First-principles data

monoclinic zirconia in P2_1/c, #14, complex formed by C incorporated on the O sublattice and an O vacancy, charge -1, spin 1/2, on the O site with 4 Zr at a mean 2.21 Å and the O site with 3 Zr at a mean 2.09 Å, about C1 symmetry, nucleus: Zr with 6 O at 2.10 to 2.30 Å and 1 C at 2.19 Å, 6.19 Å from the atom with the most spin
functional: DD-PBE0 on HSE06 geometries
remark: hardly checked against measurements for such a metal; much of the isotropic part may be the PAW potential's error; the isotropic part is numerically unsure by about 3 MHz; the orbital term is left out, and may be large; the isotropic part lacks core polarization
isotropic hyperfine parameter a for zirconium-91: -13.7 MHz

HfZrO4 in Pc, vacancy of Hf, polar orthorhombic phase, Hf and Zr in alternate (001) planes, charge -1, spin 1/2, about C1 symmetry, nucleus: Zr with 7 O at 2.02 to 2.42 Å, 2.42 Å from the atom with the most spin
functional: PBEsol on HSE06 geometries
remark: the state is in doubt; the isotropic part is numerically unsure by about 3 MHz; the isotropic part lacks core polarization
isotropic hyperfine parameter a for zirconium-91: 2.14 MHz